DFT results

Task: estimate the r2SCAN+rVV10 result for the band of the O-H stretch of OH bonded to Ir and Si (one mode per cell) at the reacting site after the step O-H* + Ir(EtCp)(cod) → O-Ir(cod)* + EtCpH (cod = 1,5-cyclooctadiene) on α-cristobalite SiO2(101) slab bearing 4.9 single silanols (≡Si-OH) per square nanometer of surface (cell area 1.6 nm²) (remark: the product may have lower forms).
Answer: mean length of the stretching bonds 0.966 Å and Cartesian force constant between the bond's two atoms (along the bond) 47.5 eV/Å²

Q: What does GGA-PBEsol give for the band of the Hf-S stretch of S bonded to Ge and Hf (mixed with the Ge-S stretch of S bonded to Ge and Hf; one mode per cell) at the reacting site after the step S-H* + HfCl4 → S-HfCl3* + HCl on SH/H-terminated Ge(100)-(2×1) (one of each per dimer, all SH on the same side of the dimer row) (cell area 1.3 nm²) (remark: the product may have lower forms)?
A: The mean length of the stretching bonds is 2.410 Å.

Task: estimate the rev-vdW-DF2 result for the band of the Si-N stretch of NH2 bonded to Si (2 modes per cell) at the reacting site after the step N-H* + Hf(NMe2)4 → N-Hf(NMe2)3* + HNMe2 on (10-10) face of beta-Si3N4 carrying 4.5 NH2 sites and 4.5 NH sites per nm² (cell area 1.3 nm²) (remark: the product may have lower forms).
Answer: mean length of the stretching bonds 1.746 Å

Task: estimate the GGA-PBEsol result for the band of the antisymmetric C-H stretch of CH3 bonded to N (the lower in wavenumber of 2 such; 8 modes per cell) at the reacting site after the step O-H* + Hf(NMe2)4 → O-Hf(NMe2)3* + HNMe2 on Si0.5Ge0.5(100) with OH on the Si atom and H on the Ge atom of every dimer, alternating sides along the row (cell area 1.2 nm²) (remark: one random arrangement of the alloy; the product may have lower forms).
Answer: mean length of the stretching bonds 1.111 Å

Q: What does GGA-PBEsol give for the band of the Al-N stretch of NH2 bonded to Al (mixed with the motion of the slab's own bonds; rock of NH2 bonded to Al; 4 modes per cell) at the reacting site before the step N-H* + Hf(NMe2)4 → N-Hf(NMe2)3* + HNMe2 on AlN(10-10) passivated with one NH2 group on every outermost Al and one H atom on every outermost N (cell area 0.9 nm²)?
A: The mean length of the stretching bonds is 1.843 Å.

Q: What does rev-vdW-DF2 give for the band of the Hf-O stretch of O bonded to Hf and Mo (mixed with the Mo-Cl stretch of Cl bonded to Mo; one mode per cell) at the reacting site after the step MoCl5 → MoCl4* + Cl* on HfO2(-111) (monoclinic, clean surface) (cell area 1.3 nm²) (remark: the product may have lower forms)?
A: The mean length of the stretching bonds is 2.221 Å.

Task: estimate the rev-vdW-DF2 result for the band of the symmetric C-H stretch of CH3 bonded to Si (3 modes per cell) at the reacting site after the step O-H* + SiMe3(NMe2) → O-SiMe3* + HNMe2 on amorphous InGaZnO4 surface model (OH coverage = 6.9 nm⁻²) (cell area 1.2 nm²) (remark: one small patch, and a learned potential made the glass; the product may have lower forms).
Answer: mean length of the stretching bonds 1.104 Å

Q: What does GGA-PBEsol give for the band of the C-H stretch of CH3 bonded to In and Mo (the higher in wavenumber of 2 such; one mode per cell) at the reacting site after the step InMe3 → InMe2* + Me* on clean (110) surface of molybdenum (cell area 1.1 nm²) (remark: the product may have lower forms)?
A: The mean length of the stretching bonds is 1.104 Å.

Task: estimate the rev-vdW-DF2 result for the band of the symmetric N-C stretch of CH3 bonded to N (2 modes per cell) at the reacting site after the step Si-H* + HfCp(NMe2)3 → Si-Hf(C5H5)(NMe2)2* + HNMe2 on Si(100)-(2×1), with one H on each dimer atom (1.2 nm² cell) (remark: the product may have lower forms).
Answer: mean length of the stretching bonds 1.457 Å

Q: What does rev-vdW-DF2 give for the band of the C-C stretch of CH bonded to two C and Ru (the 3rd highest in wavenumber of 3 such; 3 modes per cell) at the reacting site after the step RuCp2 → C10H9Ru* + H* (RuCp2 dissociates at a C-H bond of a ring) on Ru(0001) with 0.25 ML of O in hcp hollows, (2×2) (cell area 1.0 nm²) (remark: the product may have lower forms)?
A: The mean length of the stretching bonds is 1.444 Å.

Q: What does rev-vdW-DF2 give for the band of the symmetric Rh-Ti stretch of Ti bonded to two Cl and four Rh (mixed with the symmetric Ti-Cl stretch of Cl bonded to Rh and Ti; one mode per cell) at the reacting site after the step TiCl3* → TiCl2* + Cl* (earlier: TiCl4 dissociates at its bond to Cl) on clean (111) surface of rhodium (cell area 1.0 nm²) (remark: the product may have lower forms)?
A: The mean length of the stretching bonds is 2.353 Å.

Task: estimate the GGA-PBEsol result for the band of the antisymmetric N-C stretch of CH3 bonded to N (mixed with the rock of CH3 bonded to N; the lower in wavenumber of 2 such; one mode per cell) at the reacting site after the step SiMe3(NMe2) → SiMe3* + NMe2* on clean (110) surface of tungsten (cell area 1.1 nm²) (remark: the product may have lower forms).
Answer: mean length of the stretching bonds 1.467 Å

Task: estimate the r2SCAN+rVV10 result for the band of the O-H stretch of weakly hydrogen-bonded OH bonded to two La (mixed with the O-H stretch of OH bonded to three La; one mode per cell) on hexagonal La2O3(0001) hydroxylated to 10.0 OH groups per nm² (cell area 1.2 nm²) (remark: one of several forms of this termination).
Answer: mean length of the stretching bonds 0.962 Å, Cartesian force constant between the bond's two atoms (along the bond) 49.5 eV/Å² and hydrogen-bond length from H to O 2.56 Å

Task: estimate the GGA-PBEsol result for the band of the Ir-C stretch of CH2 bonded to C and Ir (one mode per cell) at the reacting site before the step Et* + H* → C2H6 (earlier: C2H6 dissociates at a bond to H) on bare Ir(111) (1.0 nm² cell).
Answer: mean length of the stretching bonds 2.119 Å

Q: What does rev-vdW-DF2 give for the band of the S-H stretch of weakly hydrogen-bonded SH2 bonded to Zn (the lower in wavenumber of 2 such; one mode per cell) at the reacting site before the step S-H* + HfCl4 → S-HfCl3* + HCl on zinc-blende ZnS(110) slab bearing two intact H2S, one SH and one H for every three surface Zn atoms (cell area 1.2 nm²)?
A: The mean length of the stretching bonds is 1.385 Å.

Q: What does r2SCAN+rVV10 give for the band of the O-H stretch of hydrogen-bonded OH bonded to two Al (the higher in wavenumber of 2 such; one mode per cell) at the reacting site before the step O-SiMe3* + AlMe3 → O-AlMe2* + SiMe4 (earlier: SiMe3(NMe2) binds at O-H and loses NMe2 as HNMe2) on surface-hydroxylated α-Al2O3(0001) with bridge-bonded OH at an areal density of 15.3 nm⁻² (cell area 1.4 nm²)?
A: The mean length of the stretching bonds is 0.956 Å, the Cartesian force constant between the bond's two atoms (along the bond) is 50.2 eV/Å² and the hydrogen-bond length from H to C is 2.00 Å.